oxygen-deficient Sc-doped rutile TiO2 (2 Ti-site Sc and 1 O vacancy in 8 f.u.), most energetically favorable configuration examined, (101) film epitaxially constrained to the SnO2 lattice, symmetry P1, ideal rutile parent-cell axes / r²SCAN+rVV10 (remark: not checked against measurements; undoped rutile TiO2 comes out much too soft; includes local shifts around the defects) / polar displacement parallel to a averaged over titanium sites: 0.063 Å / average Ti polar off-centering along b: 0.063 Å / average polar displacement of Ti along c: 0.002 Å / ionic polarization calculated from formal charges: 8.2 μC cm⁻²
unsupported 6-cation-layer Hf0.5Zr0.5O2 (100) slab cleaved from the antipolar Pbca phase, planes indexed in a 10.0 × 5.2 × 5.1 Å lattice, alternating hafnium and zirconium planes, 2 F replacing oxygen at each of 2 site(s) per 27 Å² per face / r²SCAN on r²SCAN+rVV10 geometries (remark: not checked against measurements) / surface energy per unit area (mean of both faces, relative to the crystal and free HF and H2O at 0 K): -1.2 J m-2 / relative energy (references: monoclinic P21/c bulk, free HF and free H2O, 0 K): -278.3 meV per cation / bulk energy difference ΔE, parent phase minus monoclinic (P21/c) phase: 40.9 meV per cation / substitution energy per O replaced with 2 F, relative to the clean slab, with HF as reactant and H2O as by-product (negative if exothermic): -2.601 eV / absolute value of the vacuum-level discontinuity across the film: 0.00 eV